Calculated properties

CoAg2 in I4/mmm
functional: DFT (PBEsol)
V/N: 14.7 Å³ per atom

monoclinic BeZnHgSe3 in #8
functional: DFT (r2SCAN)
conduction-band effective mass: 0.13 m_e

rhombohedral HgZn3Se3Te in #160
functional: DFT (PBEsol)
elastic tensor component C44: 19.73 GPa
Voigt-Reuss-Hill Poisson ratio ν_VRH: 0.325
polycrystalline P-wave velocity: 3.716 km s⁻¹
transverse sound velocity vt of the polycrystalline aggregate: 1.892 km s⁻¹
Debye temperature ΘD from the average sound velocity: 215.0 K

tetragonal BaTa4O6 in #123
functional: SCAN+rVV10
V/N: 12.8 Å³ per atom

rhombohedral LaScP2 in #166, in the LaYP2 lattice
functional: hybrid DFT (HSE06)
computed VBM–CBM gap: 0.00 eV

orthorhombic Sc4SbS2 in #63, under biaxial strain of -1.5% in the (001) plane
functional: hybrid DFT (HSE06)
V/N: 19.9 Å³ per atom

C14H8Se2 in P21/c
functional: HSE12
computed VBM–CBM gap: 3.37 eV

C8H6N2O2S4 in P-1, at 1.5 GPa
functional: rVV10
conduction-band effective mass: 0.75 m_e

trigonal BaNbP2O8 in #164
functional: DFT (r2SCAN)
V/N: 14.7 Å³ per atom

orthorhombic ordered Ta0.5Nb0.5N in #25, 25% unlike-species pairs, Pmm2 ordering
functional: DFT (r2SCAN)
V/N: 11.4 Å³ per atom

rhombohedral BaTiP2 in #166
functional: r2SCAN+SOC
V/N: 22.8 Å³ per atom

orthorhombic BaIn4O7 in #59
functional: hybrid DFT (HSE06)
onset energy of strong light absorption (abs. coeff. 10/μm): 3.572 eV
spectral reflectance at 589 nm: 10.36 %
589 nm refractive index: 1.949
extinction coefficient k at 589 nm: 0.000
193 nm refractive index: 2.021
extinction coefficient k at 193 nm: 0.539

RbAgSiF6 in P312
functional: DFT (PBEsol)
conduction-band effective mass: 0.67 m_e

orthorhombic BaCr2O5 in #59, +4.5% axial strain in the [001] direction
functional: DFT (PBEsol)
magnetization M: 0.00 μ_B/atom

tetragonal Ba5P2OSe in #123
functional: DFT (PBEsol)
lowest optical phonon frequency at Γ (imaginary shown as negative): -109.3 cm-1

rhombohedral MgCdSSe in #160
functional: DFT (r2SCAN)
V/N: 25.7 Å³ per atom

HfRuRhIn in P-43m, -1.5% biaxial strain in the (111) plane
functional: GAM
energy difference ΔE with respect to the unstrained lattice: 10.26 meV per atom
mean in-plane stress (negative in compression): -5.998 GPa

tetragonal Mn8Ge in #139, under biaxial strain of +0.8% in the (001) plane
functional: DFT (PBEsol)
electronic DOS in a window of about ±0.2 eV centered on the Fermi energy: 1.218 states/eV per atom
energy difference ΔE with respect to the unstrained lattice: 1.128 meV per atom
mean in-plane stress (negative in compression): 2.151 GPa

orthorhombic PdSn4 in #68, +3% axial strain in the [100] direction
functional: MS1
electronic DOS in a window of about ±0.2 eV centered on the Fermi energy: 0.387 states/eV per atom

monoclinic C8H20AsLiO4 in #15, under 6 GPa
functional: GW (G0W0@r2SCAN)
computed VBM–CBM gap: 1.84 eV

zinc blende beryllium sulphide in #216, under biaxial strain of -2% in the (001) plane
functional: SevenNet-l3i5 (machine-learned potential)
energy difference ΔE with respect to the unstrained lattice: 5.088 meV per atom
mean in-plane stress (negative in compression): -2.861 GPa

trigonal Eu2O2Se in #164, +4.5% axial strain in the [11-20] direction
functional: DFT (PBEsol)
magnetization M: 2.40 μ_B/atom

orthorhombic Ti2VSi3 in #38, under biaxial strain of -1% in the (010) plane
functional: LAK
electronic DOS in a window of about ±0.2 eV centered on the Fermi energy: 0.539 states/eV per atom

tetragonal MnRu3Ga4 in #123
functional: DFT (PBEsol)
V/N: 13.3 Å³ per atom